Calculations on CdZnSeTe [No. 25] (-2.4% biaxial strain in the (100) plane, other dimensions held) with B3LYP yield a calculated minimum direct energy gap of 1.874 eV. With HSE03, we obtain for Ga5PAs4 [No. 160] (+1.5% biaxial strain in the (0001) plane, other dimensions held) a calculated minimum direct energy gap of 1.129 eV. Experimentally, unstrained GaP0.2As0.8 (alloy, F-43m) has a band gap of 1.65 eV (300 K, direct, electroreflectance).